{"formula": "InNbO3", "sg": "P21/c", "xc": "r2SCAN meta-GGA", "average volume per atom [Å³/atom]": 14.5}
{"formula": "Tl2Ca2O5", "sg": "Cmc2_1", "xc": "r2SCAN meta-GGA", "average volume per atom [Å³/atom]": 14.1}
{"formula": "Ca2Mn2As2PH", "sg": "Cmcm", "xc": "r2SCAN meta-GGA", "average volume per atom [Å³/atom]": 20.3}
{"formula": "In2SbSe5", "sg": "P2/c", "xc": "r2SCAN+rVV10", "average volume per atom [Å³/atom]": 27.7}
{"formula": "CuCoB2O5", "sg": "P-1", "xc": "r2SCAN+U", "average volume per atom [Å³/atom]": 9.8}
{"formula": "NbCrCo2", "sg": "F-43m", "xc": "r2SCAN meta-GGA", "average volume per atom [Å³/atom]": 13.1}
{"formula": "Ag2HfGeO5", "sg": "Pna21", "xc": "r2SCAN meta-GGA", "average volume per atom [Å³/atom]": 13.3}
{"formula": "Mg3Rh2Sb4", "sg": "R3", "xc": "r2SCAN+rVV10", "average volume per atom [Å³/atom]": 22.4}